Calculations on Al on GaP(001) with r2SCAN meta-GGA yield an interface energy of 0.339 J/m².

Calculations on a MoSi2/CdZnTe2 (001) stack with r2SCAN meta-GGA yield an interface energy of 1.92 J/m².

With r2SCAN meta-GGA, we obtain for ZrSi2 on AlGaAs2(110) an interface energy of 0.819 J/m².

With r2SCAN meta-GGA, we obtain for a Li/ZnSe (110) stack an interface energy of -4.62 J/m².

Calculations on HfSi2 on Si(001), with segregated Te with r2SCAN meta-GGA yield an interface energy of 1.11 J/m².

Calculations on a Pt3Si/Ge (110) stack with r2SCAN meta-GGA yield an interface energy of 0.0796 J/m².

Calculations on Lu3Si5 on InAs(001) with r2SCAN meta-GGA yield an interface energy of 0.262 J/m².

Calculations on a Gd3Si5/AlSb (110) stack with r2SCAN meta-GGA yield an interface energy of 0.0505 J/m².

Calculations on WGe2 on Si(111) with r2SCAN meta-GGA yield an interface energy of 0.998 J/m².

Calculations on Au on CdSe(0001) with r2SCAN meta-GGA yield an interface energy of 0.567 J/m².

Calculations on ScSi on CdTe(110) with r2SCAN meta-GGA yield an interface energy of -0.0331 J/m².

With r2SCAN meta-GGA, we obtain for In on Ga2AsP(110) an interface energy of 0.320 J/m².

With r2SCAN meta-GGA, we obtain for a Pt2Si/AlSb (001) stack an interface energy of -0.0488 J/m².

With r2SCAN meta-GGA, we obtain for a Zn/CdSe (10-10) stack an interface energy of 0.295 J/m².

With r2SCAN meta-GGA, we obtain for a CaGe2/InP (110) stack an interface energy of 0.0157 J/m².

Calculations on Ni3Ge on Ge(110) with r2SCAN meta-GGA yield an interface energy of 0.809 J/m².

With r2SCAN meta-GGA, we obtain for a Ca5Si3/Si (110) stack an interface energy of 0.565 J/m².

With r2SCAN meta-GGA, we obtain for Rh on SiGe(001) an interface energy of -2.77 J/m².

Calculations on an IrSi/GaSb (110) stack with r2SCAN meta-GGA yield an interface energy of 1.01 J/m².

Calculations on a TiSi2/Ga2AsSb (001) stack with r2SCAN meta-GGA yield an interface energy of 1.22 J/m².

Calculations on a ZrSi2/SiGe (001) stack with r2SCAN meta-GGA yield an interface energy of 0.847 J/m².

With r2SCAN meta-GGA, we obtain for a Bi/SiGe (001) stack an interface energy of 0.531 J/m².

With r2SCAN meta-GGA, we obtain for a HfSi2/InAs (110) stack an interface energy of 0.335 J/m².

Calculations on a Sc3Si5/InGaP2 (001) stack with r2SCAN meta-GGA yield an interface energy of 0.208 J/m².

Calculations on Dy on InAs(110) with r2SCAN meta-GGA yield an interface energy of -3.77 J/m².

With r2SCAN meta-GGA, we obtain for NbSi2 on ZnSe(110) an interface energy of 1.35 J/m².

Calculations on a HfSi/ZnTe (110) stack with r2SCAN meta-GGA yield an interface energy of 1.00 J/m².

Calculations on a Mo5Si3/Ge (111) stack with r2SCAN meta-GGA yield an interface energy of 1.34 J/m².

Calculations on a Rh2Si/Ge (111) stack with r2SCAN meta-GGA yield an interface energy of 0.401 J/m².

Calculations on a NbSi2/Ge (111) stack with r2SCAN meta-GGA yield an interface energy of 1.87 J/m².

With r2SCAN meta-GGA, we obtain for a HfSi2/GaAs (001) stack an interface energy of 0.0884 J/m².

With r2SCAN meta-GGA, we obtain for a Ho/AlSb (001) stack an interface energy of -1.92 J/m².